Simulation summary

the reaction Ni(dmap)2* → Ni(CH3N(CH3)CHCH(CH3)O)(dmap)* + H* on Ni/Si-terminated NiSi(111) precovered with 5.2 Cl per nm² (1.54 nm² cell, dmap: 1-dimethylamino-2-propoxide) was studied in harmonic transition-state theory on rev-vdW-DF2 (remark: this method missed its lab check on clean surfaces' barriers; the layer rearranges into a higher form than its reference, and a lower one may exist; the search may have missed a lower arrangement of the layer; may be too fast, as any rise to the separated fragments isn't counted), where its log₁₀ of the forward rate constant k_f (s⁻¹) at 200 °C equals 1.9, its log₁₀ of the forward rate constant k_f (s⁻¹) at 300 °C equals 3.8, its log₁₀ of the forward rate constant k_f (s⁻¹) at 400 °C equals 5.2 and its log10 of the probability of reaction per impinging gas molecule at 300 °C, provided the layer does not block it equals 0.0.
Within harmonic transition-state theory on optB88-vdW//rev-vdW-DF2, RhCl(CO)2* + Si* → Rh(CO)2* + SiCl* on Rh(211) (3.7 Si/nm² precoverage) (simulation cell of 1.07 nm² in the surface plane) (remark: the same calculation in rev-vdW-DF2 missed its lab check on clean surfaces' barriers; a bond is so stretched that an adsorbate may be little more than its pieces; a ligand is bound by another atom than usual; an adsorbed state may be short-lived; it may split as it lands; may be too fast, as any rise to the separated fragments isn't counted) is found to have a lg(k_f/s⁻¹) at 200 °C, site-normalised, unit coverages of 7.1, a lg(k_f/s⁻¹) at 300 °C, site-normalised, unit coverages of 8.1 and a lg(k_f/s⁻¹) at 400 °C, site-normalised, unit coverages of 8.8.
the reaction Ru(acac)2(CO)2* → Ru(CH3C(O)CHC(CH2)O)(acac)(CO)2* + H* on Al/Ru-terminated RuAl(110) (acac: acetylacetonate) was studied in harmonic transition-state theory on rev-vdW-DF2 (remark: this method missed its lab check on barriers), where its log₁₀ of the forward rate constant k_f (s⁻¹) at 200 °C equals 13.0, its log₁₀ of the forward rate constant k_f (s⁻¹) at 300 °C equals 13.1, its log₁₀ of the forward rate constant k_f (s⁻¹) at 400 °C equals 13.1, its base-10 logarithm of the per-site reverse rate constant in s⁻¹ at 300 °C and unit coverages equals 2.6 and its log10 of the reaction probability per incident gas molecule at 300 °C equals 0.0.
the surface reaction CH3CH(CH3)OH* → CH3C(CH3)OH* + H* over Mo(110) in the presence of 2.3 adsorbed acac groups per nm² (1.75 nm² cell, acac: acetylacetonate) was studied in harmonic transition-state theory on rev-vdW-DF2 (remark: this method missed its lab check on clean surfaces' barriers; the layer has a lower arrangement that the search missed; the barrier may be too high, as the path starts above the reactants' lowest state; may be too fast, as any rise to the separated fragments isn't counted), where its log₁₀ of the forward rate constant k_f (s⁻¹) at 200 °C equals 2.0, its log₁₀ of the forward rate constant k_f (s⁻¹) at 300 °C equals 4.0, its log₁₀ of the forward rate constant k_f (s⁻¹) at 400 °C equals 5.4 and its log10 of the probability of reaction per impinging gas molecule at 300 °C, provided the layer does not block it equals -8.5.
SiHCl3* dissociation to SiCl3* + H* over Cl-precovered (10.3 nm⁻²), Si-terminated C54-TiSi2(111) (simulation cell of 1.36 nm² in the surface plane) was studied in harmonic transition-state theory on RPBE//rev-vdW-DF2 (remark: the surface itself rearranges; the layer rearranges into a lower form than its reference; the layer has a lower arrangement that the search missed; the barrier may be too high, as the path starts above the reactants' lowest state; counts from the reactant's rearranged layer; the top may be too high, as its layer is in a higher form than the reactant's; may include a further rebuilding of the surface; a lower path, on which other bonds change too, may exist; may be too fast, as any rise to the separated fragments isn't counted; the reactant is unbound in this method, so this means little), where its log₁₀ of the forward rate constant k_f (s⁻¹) at 200 °C equals -5.3, its log₁₀ of the forward rate constant k_f (s⁻¹) at 300 °C equals -2.1 and its log₁₀ of the forward rate constant k_f (s⁻¹) at 400 °C equals 0.2.
the dissociation of CH3CH2CH2CH* into CH3CH2CH2C* and H* on Si-terminated hexagonal MoSi2(10-11) was studied in harmonic transition-state theory on optB88-vdW//rev-vdW-DF2 (remark: the same calculation in rev-vdW-DF2 missed its lab check on barriers), where its log₁₀ of the forward rate constant k_f (s⁻¹) at 200 °C equals 5.6, its log₁₀ of the forward rate constant k_f (s⁻¹) at 300 °C equals 6.8, its log₁₀ of the forward rate constant k_f (s⁻¹) at 400 °C equals 7.8 and its base-10 logarithm of the per-site reverse rate constant in s⁻¹ at 300 °C and unit coverages equals 7.5.
AlI3* → AlI2* + I* on Ti-precovered, Al-terminated Al3Ti(110) (17.9 Ti/nm²) (simulation cell of 1.4 nm² in the surface plane) was studied in harmonic transition-state theory on rev-vdW-DF2 (remark: this method missed its lab check on clean surfaces' barriers; the surface itself rearranges; the program warned about an electronic state; an adsorbate has partly split; it may split as it lands; the saddle is mainly another motion than the bond's breaking; may be too fast, as any rise to the separated fragments isn't counted; further bonds break past the saddle), where its log₁₀ of the forward rate constant k_f (s⁻¹) at 200 °C equals 12.1, its log₁₀ of the forward rate constant k_f (s⁻¹) at 300 °C equals 12.2 and its log₁₀ of the forward rate constant k_f (s⁻¹) at 400 °C equals 12.2.
Co(CH2CHCH2)(CO)3* → Co(CH2CHCH)(CO)3* + H* on Cl-precovered, Si-terminated CoSi2(111) (8.1 Cl/nm²) (simulation cell of 1.49 nm² in the surface plane) was studied in harmonic transition-state theory on rev-vdW-DF2 (remark: this method missed its lab check on clean surfaces' barriers; the surface itself rearranges; the barrier may be too high, as the path starts above the reactants' lowest state; the layer rearranges into a higher form than its reference, and a lower one may exist; may be too fast, as any rise to the separated fragments isn't counted), where its log₁₀ of the forward rate constant k_f (s⁻¹) at 200 °C equals -7.6, its log₁₀ of the forward rate constant k_f (s⁻¹) at 300 °C equals -4.2 and its log₁₀ of the forward rate constant k_f (s⁻¹) at 400 °C equals -1.7.
Within harmonic transition-state theory on rev-vdW-DF2, the reaction Ru(cyclo[C(CH2CH2)CHCHCHCH])(EtCp)* → Ru(EtCp)* + cyclo[C(CH2CH2)CHCHCHCH]* on Ru(10-11) (remark: this method missed its lab check on barriers; an adsorbate's ring lies on the surface, and has nearly left its metal) is found to have a log₁₀ of the forward rate constant k_f (s⁻¹) at 200 °C of 10.4, a log₁₀ of the forward rate constant k_f (s⁻¹) at 300 °C of 10.8 and a log₁₀ of the forward rate constant k_f (s⁻¹) at 400 °C of 11.2.
the reaction AlI3* → AlI2* + I* on Al-terminated θ-CuAl2(001) precovered with 3.8 (Cp) per nm² (1.83 nm² cell) was studied in harmonic transition-state theory on rev-vdW-DF2 (remark: this method missed its lab check on clean surfaces' barriers; the surface itself rearranges; the search may have missed a lower arrangement of the layer; no saddle, and the path may rise further; may be too fast, as any rise to the separated fragments isn't counted), where its log₁₀ of the forward rate constant k_f (s⁻¹) at 200 °C equals -6.0, its log₁₀ of the forward rate constant k_f (s⁻¹) at 300 °C equals -2.9 and its log₁₀ of the forward rate constant k_f (s⁻¹) at 400 °C equals -0.7.
Within harmonic transition-state theory on RPBE//rev-vdW-DF2, the elementary step Al(CH3)2I* → Al(CH3)2* + I* on the Al/Cu-terminated η2-CuAl(001) surface, with cell axes ordered b < c < a is found to have a log₁₀ of the forward rate constant k_f (s⁻¹) at 200 °C of 8.8, a log₁₀ of the forward rate constant k_f (s⁻¹) at 300 °C of 9.5, a log₁₀ of the forward rate constant k_f (s⁻¹) at 400 °C of 10.0, a base-10 logarithm of the per-site reverse rate constant in s⁻¹ at 300 °C and unit coverages of 9.6 and a log10 of the reaction probability per incident gas molecule at 300 °C of -2.5.
Within harmonic transition-state theory on r2SCAN+rVV10//rev-vdW-DF2, the reaction AlCl3* → AlCl2* + Cl* on Al/Ir-terminated IrAl(110) precovered with 9.8 F per nm² (1.02 nm² cell) (remark: the same calculation in rev-vdW-DF2 missed its lab check on clean surfaces' barriers; the surface itself rearranges; the layer rearranges into a lower form than its reference; an adsorbed state may be short-lived; it may split as it lands; the layer has a lower arrangement that the search missed; counts from the reactant's rearranged layer; the search may have missed a lower arrangement of the layer; may include a further rebuilding of the surface; may be too fast, as any rise to the separated fragments isn't counted) is found to have a log₁₀ of the forward rate constant k_f (s⁻¹) at 200 °C of 11.7, a log₁₀ of the forward rate constant k_f (s⁻¹) at 300 °C of 11.9 and a log₁₀ of the forward rate constant k_f (s⁻¹) at 400 °C of 12.0.
dissociation of adsorbed Al(N(CH3)2)Br2 into adsorbed AlBr2 and adsorbed N(CH3)2 on Al-terminated D023-ZrAl3(110) was studied in harmonic transition-state theory on RPBE//rev-vdW-DF2, where its log₁₀ of the forward rate constant k_f (s⁻¹) at 200 °C equals 6.6, its log₁₀ of the forward rate constant k_f (s⁻¹) at 300 °C equals 7.9, its log₁₀ of the forward rate constant k_f (s⁻¹) at 400 °C equals 8.7, its base-10 logarithm of the per-site reverse rate constant in s⁻¹ at 300 °C and unit coverages equals 5.8 and its log10 of the reaction probability per incident gas molecule at 300 °C equals 0.0.
the reaction Ir(EtCp)* → Ir* + (EtCp)* on Ir(100) was studied in harmonic transition-state theory on RPBE//rev-vdW-DF2 (remark: DFT didn't follow the whole path), where its log₁₀ of the forward rate constant k_f (s⁻¹) at 200 °C equals -6.1, its log₁₀ of the forward rate constant k_f (s⁻¹) at 300 °C equals -2.8, its log₁₀ of the forward rate constant k_f (s⁻¹) at 400 °C equals -0.4 and its base-10 logarithm of the per-site reverse rate constant in s⁻¹ at 300 °C and unit coverages equals 1.7.
Within harmonic transition-state theory on RPBE//rev-vdW-DF2, the reaction Hf(CH3O)(MeCp)2(NH2)* → Hf(CH3O)(MeCp)2(NH)* + H* on Hf/N-terminated HfN(100) is found to have a log₁₀ of the forward rate constant k_f (s⁻¹) at 200 °C of -0.1, a log₁₀ of the forward rate constant k_f (s⁻¹) at 300 °C of 2.2, a log₁₀ of the forward rate constant k_f (s⁻¹) at 400 °C of 3.8 and a base-10 logarithm of the per-site reverse rate constant in s⁻¹ at 300 °C and unit coverages of -0.3.
SiH2I2* → SiHI2* + H* on F-precovered, Si-terminated NbSi2(10-12) (16.3 F/nm²) (simulation cell of 1.53 nm² in the surface plane) was studied in harmonic transition-state theory on optB88-vdW//rev-vdW-DF2 (remark: the same calculation in rev-vdW-DF2 missed its lab check on clean surfaces' barriers; the surface itself rearranges; it may split as it lands; the layer has a lower arrangement that the search missed; the layer rearranges into a higher form than its reference, and a lower one may exist; may include a further rebuilding of the surface; only an estimate, as no saddle converged), where its log₁₀ of the forward rate constant k_f (s⁻¹) at 200 °C equals -9.9, its log₁₀ of the forward rate constant k_f (s⁻¹) at 300 °C equals -5.9 and its log₁₀ of the forward rate constant k_f (s⁻¹) at 400 °C equals -3.1.
the reaction CoO(EtCp)* → Co(EtCp)* + O* on Co(0001) was studied in harmonic transition-state theory on r2SCAN+rVV10//rev-vdW-DF2 (remark: the same calculation in rev-vdW-DF2 missed its lab check on barriers; its magnetic state may differ from rev-vdW-DF2's), where its log₁₀ of the forward rate constant k_f (s⁻¹) at 200 °C equals 6.6, its log₁₀ of the forward rate constant k_f (s⁻¹) at 300 °C equals 7.7, its log₁₀ of the forward rate constant k_f (s⁻¹) at 400 °C equals 8.5 and its base-10 logarithm of the per-site reverse rate constant in s⁻¹ at 300 °C and unit coverages equals 8.2.
Within harmonic transition-state theory on rev-vdW-DF2, NO* → N* + O* on Pt(111) (remark: this method missed its lab check on barriers) is found to have a log₁₀ of the forward rate constant k_f (s⁻¹) at 200 °C of -9.3, a log₁₀ of the forward rate constant k_f (s⁻¹) at 300 °C of -5.5, a log₁₀ of the forward rate constant k_f (s⁻¹) at 400 °C of -2.8 and a base-10 logarithm of the per-site reverse rate constant in s⁻¹ at 300 °C and unit coverages of -5.7.
Within harmonic transition-state theory on RPBE//rev-vdW-DF2, the reaction NiCl2* + Zn* → NiCl* + ZnCl* on Ni(111) (remark: close to its periodic image, so may depend on the cell's size) is found to have a lg(k_f/s⁻¹) at 200 °C, site-normalised, unit coverages of 8.5, a lg(k_f/s⁻¹) at 300 °C, site-normalised, unit coverages of 9.3, a lg(k_f/s⁻¹) at 400 °C, site-normalised, unit coverages of 9.8 and a base-10 logarithm of the per-site reverse rate constant in s⁻¹ at 300 °C and unit coverages of 7.5.
the reaction Ir(cyclo[CCHCHCHCH])(C2H4)2* → Ir(C2H4)2* + cyclo[CCHCHCHCH]* on Si-terminated IrSi(011) (axes b < a < c) was studied in harmonic transition-state theory on RPBE//rev-vdW-DF2 (remark: an adsorbate's ring lies on the surface, and has nearly left its metal), where its log₁₀ of the forward rate constant k_f (s⁻¹) at 200 °C equals 6.0, its log₁₀ of the forward rate constant k_f (s⁻¹) at 300 °C equals 7.2 and its log₁₀ of the forward rate constant k_f (s⁻¹) at 400 °C equals 8.2.
Within harmonic transition-state theory on r2SCAN+rVV10//rev-vdW-DF2, Al(CH2CHCH2)(C2H5)* → Al(CH2CHCH2)* + C2H5* on Al-terminated NiAl(100) (remark: the same calculation in rev-vdW-DF2 missed its lab check on barriers; the barrier may be far too high, as the path may not begin at the reactant's lowest pose) is found to have a log₁₀ of the forward rate constant k_f (s⁻¹) at 200 °C of 1.3, a log₁₀ of the forward rate constant k_f (s⁻¹) at 300 °C of 3.2, a log₁₀ of the forward rate constant k_f (s⁻¹) at 400 °C of 4.5 and a base-10 logarithm of the per-site reverse rate constant in s⁻¹ at 300 °C and unit coverages of 1.7.
fluorine transfer from adsorbed SiHF2 to the Si-terminated HfSi(210) surface (b < c < a setting) to form adsorbed SiHF was studied in harmonic transition-state theory on optB88-vdW//rev-vdW-DF2 (remark: the same calculation in rev-vdW-DF2 missed its lab check on barriers), where its log₁₀ of the forward rate constant k_f (s⁻¹) at 200 °C equals 10.3, its log₁₀ of the forward rate constant k_f (s⁻¹) at 300 °C equals 10.7, its log₁₀ of the forward rate constant k_f (s⁻¹) at 400 °C equals 11.0 and its base-10 logarithm of the per-site reverse rate constant in s⁻¹ at 300 °C and unit coverages equals 8.4.
the step MoO(OH)Cl2* + H* → MoOCl2* + H2O* on Mo5Si3(110) with Si termination was studied in harmonic transition-state theory on r2SCAN+rVV10//rev-vdW-DF2 (remark: the same calculation in rev-vdW-DF2 missed its lab check on barriers; a bond is so stretched that an adsorbate may be little more than its pieces; close to its periodic image, so may depend on the cell's size; the barrier may be far too high, as the path may not begin at the reactant's lowest pose; only an estimate, as no saddle converged), where its lg(k_f/s⁻¹) at 200 °C, site-normalised, unit coverages equals -8.6, its lg(k_f/s⁻¹) at 300 °C, site-normalised, unit coverages equals -4.8 and its lg(k_f/s⁻¹) at 400 °C, site-normalised, unit coverages equals -2.2.
Within harmonic transition-state theory on r2SCAN+rVV10//rev-vdW-DF2, the reaction Si2Cl6* → SiCl2SiCl3* + Cl* on Si-terminated PtSi(011) (axes b < a < c) precovered with 5.7 Cl per nm² (simulation cell of 1.58 nm² in the surface plane) (remark: the same calculation in rev-vdW-DF2 missed its lab check on clean surfaces' barriers; the surface itself rearranges; DFT didn't follow the whole path; may be too fast, as any rise to the separated fragments isn't counted) is found to have a log₁₀ of the forward rate constant k_f (s⁻¹) at 200 °C of -14.1, a log₁₀ of the forward rate constant k_f (s⁻¹) at 300 °C of -9.6, a log₁₀ of the forward rate constant k_f (s⁻¹) at 400 °C of -6.4 and a log10 of the probability of reaction per impinging gas molecule at 300 °C, provided the layer does not block it of -23.6.